Computed values

HSE run on ZrK2As2Se6 in P-3 finished: calculated bandgap energy = 2.18 eV
DD-r2SCANH with spin-orbit coupling run on K2NiF4-type Rb2MgF4 in I4/mmm finished: calculated bandgap energy = 12.32 eV
an optimally tuned hybrid run on AlSO4F in Pna2_1 finished: calculated bandgap energy = 11.39 eV
HSE run on TcF4 in Cmce finished: calculated bandgap energy = 3.26 eV
HSE run on TaIBr4 in C2/m finished: calculated bandgap energy = 2.44 eV
HSE run on Tl2ScInTe4 in I-42m finished: calculated bandgap energy = 1.40 eV
DD-RSH-CAM with spin-orbit coupling run on Cs5N3Se2 in I4/mcm finished: calculated bandgap energy = 3.11 eV
DD-r2SCANH with spin-orbit coupling run on tetragonal BiOCl finished: calculated bandgap energy = 3.76 eV [measured: band gap = 3.2 eV (approximate value)]
rev-vdW-DF2 run on AuNaTe in Pmma finished: calculated bandgap energy = 0.85 eV
r²SCAN run on SnIn2Ni in Cmcm finished: calculated bandgap energy = 0.00 eV
HSE run on Ba2LaPuO6 in Fm-3m finished: calculated bandgap energy = 3.30 eV
GGA-PBE run on PtMo4B4 in P-4m2 finished: calculated bandgap energy = 0.00 eV
HSE run on Pb2C2O4Cl2 in C2/m finished: calculated bandgap energy = 4.48 eV
HSE run on CdRbGeAs2 in P-1 finished: calculated bandgap energy = 1.35 eV
r2SCAN+rVV10 run on PdICl in R-3 finished: calculated bandgap energy = 0.92 eV
HSE run on RuLi3O3 in P1 finished: calculated bandgap energy = 1.81 eV